{"formula": "Cs2ZrCl6", "sg": "Fm-3m", "experiment": "formation enthalpy -1992 kJ/mol (298 K)", "xc": "r2SCAN", "formation energy [eV/atom]": -2.3}
{"formula": "MgZr2O5", "sg": "Cmcm", "xc": "PBEsol", "formation energy [eV/atom]": -3.3}
{"formula": "HfZrAl6", "sg": "I4mm", "xc": "SCAN", "remark": "doubtful: it includes the strain energy of another functional's geometry", "formation energy [eV/atom]": -0.5}
{"formula": "W3MoTe3Se5", "sg": "Pm", "xc": "PBE+D3(BJ)", "formation energy [eV/atom]": -0.4}
{"formula": "In3AlGaAsSb4", "sg": "Cm", "xc": "PET-MAD-S 1.6 (machine-learned potential)", "formation energy [eV/atom]": -0.3}
{"formula": "CrFeAs2", "sg": "Pmc2_1", "xc": "PBEsol", "formation energy [eV/atom]": -0.3}
{"formula": "Sn2CGe", "sg": "R3m", "xc": "PBEsol", "formation energy [eV/atom]": 0.6}
{"formula": "Zr2WTiSe8", "sg": "C2/m", "case": "atomically thin sheet, number of layers: 1", "xc": "rev-vdW-DF2", "formation energy [eV/atom]": -0.9}
{"formula": "HfZrTi2Ge2Si6", "sg": "C2", "xc": "LAK", "remark": "doubtful: it includes the strain energy of another functional's geometry", "formation energy [eV/atom]": -0.3}
{"formula": "ScInAl2O6", "sg": "R3", "xc": "MACE-MPA-0 (machine-learned potential)", "formation energy [eV/atom]": -2.9}
{"formula": "HfRe2", "sg": "P6_3/mmc", "xc": "MACE-MPA-0 (machine-learned potential)", "formation energy [eV/atom]": -0.4}
{"formula": "WSSe", "sg": "Pm", "xc": "PBE+D3(BJ)", "formation energy [eV/atom]": -0.8}